Li/In co-substituted wurtzite ZnO with cation-site fractions of 16.7% Li and 16.7% In, fully relaxed, single Zn32Li8In8O48 SQS, single domain; r2SCAN meta-GGA (remark: the same calculation in r2SCAN+rVV10 missed its lab check); d33 39.7 pm/V; d31 -16.1 pm/V; d15 -14.5 pm/V; effective thin-film piezoelectric constant d33,f, clamped in plane, along c 16.88 pm/V